Calculated properties

Calculations on TiFeNi14 (space group P4/mmm) with r2SCAN yield a ΔEf of -0.11 eV/atom.
Measurements on Sn3O4 (phase not stated) find a band gap of 2.9 eV (approximate value). Calculations on Sn3O4 (space group P42/mbc) with HSE06 yield a calculated Eg of 2.36 eV.
With r²SCANh, we obtain for Mg14CdZnO16 (space group P4/mmm) a magnetic moment of 0.00 Bohr magnetons per atom.
With r²SCANh, we obtain for YBi7Ge6O24 (space group R3) an atomic volume of 15.2 Å3/atom.
Calculations on Ba2CoO4 (space group P21/c) with r²SCAN+U, by a search for non-collinear orders yield a total magnetization from a noncollinear calculation of 0.00 μB per formula unit.
Calculations on PbAc2I2 (space group R-3m) with r²SCAN+rVV10 yield a rigidity modulus of 12 GPa and an E of 29 GPa.
Calculations on CsSnIO6 (space group P312) with r²SCAN+rVV10 yield a density ρ of 4.84 g/cm^3, a decomposition energy ΔEd (compound minus competing phases) of 46 meV per atom and a cohesive energy Ec of 3.73 eV/atom.
Calculations on thortveitite-type In2Ge2O7 with G0W0@r²SCAN (with r²SCAN's spin-orbit coupling added) yield a calculated lowest direct G₀W₀ quasiparticle gap including SOC of 4.49 eV and a calculated difference between the direct and fundamental band gaps (G0W0+SOC) of 0.00 eV.
With derived from HSE06, and from the study of self-trapping (r²SCAN, with the carrier's self-interaction removed), with any spin-orbit correction, we obtain for stenonite (Sr2Al(CO3)F5) a calculated bandgap with any SOC correction, minus the depth of the hole polaron level of 4.62 eV.
With r2SCAN, we obtain for a neutral N vacancy in LuZrN2 (space group R-3m) (N-rich) a formation enthalpy of 4.30 eV.
Calculations on the Ba3Sn2(001) surface (space group P4/mbm) with r²SCAN+rVV10 yield a workfunction of 2.39 eV.
With HSE06, we obtain for orthorhombic As2O5 a calculated lowest direct bandgap of 3.76 eV.
With r2SCAN, we obtain for the Zr5Sb4(0001) surface (space group P63/mcm) (slab: large) a H adsorption energy (r2SCAN) of -0.96 eV.
With r2SCAN, we obtain for the Th5Si4(112) surface (space group P41212) a γ_surf of 1.40 J/m2.
With r2SCAN, we obtain for C at an interstitial site (C_i) in Sc5HfN4 (space group C2/m) a binding energy of a single interstitial C atom of 2.17 eV, a ΔV_rel(C_i) of 2.0 Å3 and a Δμ_tot of the cell upon incorporation of a single C atom of 0.00 Bohr magnetons.
With r2SCAN, we obtain for LaBN (space group Cmcm) a magnetic moment of 0.00 Bohr magnetons per atom.
Calculations on Hf3Se2 (space group P-3m1) with r2SCAN yield an atomic volume of 24.3 Å3/atom.
With r2SCAN, we obtain for CaPt5As (space group P4/mmm) a density ρ of 15.41 g/cm^3, a decomposition energy ΔEd (compound minus competing phases) of 76 meV per atom, a cohesive energy Ec of 5.31 eV/atom and a N(EF) of 0.32 per eV per atom.
With the study of a defect in HSE06 (with r²SCAN+rVV10's lattice and size correction), we obtain for a N substitutional on S (N_S) in CdI2-type SiS2 a donor level below the CBM (HSE06) of 1.37 eV, a defect acceptor ionization energy EA − EV calculated with HSE06 of 0.85 eV and a HSE06 trap depth of the deepest defect level, relative to the nearest band edge of 0.85 eV.
With r2SCAN, we obtain for the Cu3V2O8(001) surface (space group P-1) a valence band maximum below the vacuum level of 6.81 eV.
With r²SCAN+rVV10, we obtain for the (001) surface of Bi2O2Se (space group I4/mmm) (remark: may be polar) a γ_surf of 1.68 J/m2.
Measurements on ZrTi2O6 (srilankite, Pbcn) find a density of 4.77 g/cm³. With HSE06, we obtain for ZrTi2O6 (space group P1) a calculated lowest direct bandgap of 4.44 eV, a calculated fundamental gap including spin–orbit effects of 4.44 eV, a density ρ of 4.83 g/cm^3 and a decomposition energy ΔEd (compound minus competing phases) of 46 meV per atom.
Experimentally, AgInS2 (I-42d) has a band gap of 1.9 eV (chalcopyrite, 298 K, low-temperature form). With HSE06, we obtain for chalcopyrite AgInS2 a calculated Eg of 1.52 eV.
With r2SCAN, we obtain for SmNiSi2 (space group Cmcm) (remark: 4f levels left out) a calculated Eg of 0.00 eV.
With r2SCAN, we obtain for the La3SiBr3(100) surface (space group I4132) a γ_surf of 0.48 J/m2.
With r²SCANh, we obtain for CdAlSbTe (space group R3m) a calculated Eg of 1.93 eV.
Calculations on Co4Pt5 (space group I4/mmm) with r2SCAN yield a density ρ of 16.41 g/cm^3, a decomposition energy ΔEd (compound minus competing phases) of 38 meV per atom, a cohesive energy Ec of 5.33 eV/atom and a N(EF) of 0.55 per eV per atom.
Calculations on SrMg2N2 (space group P-3m1) with an optimally tuned hybrid (PBE-based) yield a tuned SR EXX fraction of 20.9 % and a spread of the Wannier function used for tuning of 1.77 Å².
Calculations on inverse trirutile V2WO6 with HSE06 yield a ΔEf of -2.51 eV/atom.
Experiment gives AlP (F-43m) a smallest direct gap of 3.62 eV. Calculations on zinc-blende AlP (space group F-43m) (start: r²SCAN) with G0W0@r²SCAN yield a lowest direct r2SCAN+G0W0 bandgap of 4.46 eV and a difference between the direct and fundamental band gaps (G0W0 from r2SCAN) of 1.81 eV.
With r2SCAN, we obtain for Cu2HfSn (space group Fm-3m) a calculated Eg of 0.00 eV.
With r2SCAN, we obtain for Ti6Fe7Al16 (space group Fm-3m) a minimum site-exchange energy of two unlike atoms of 0.26 eV.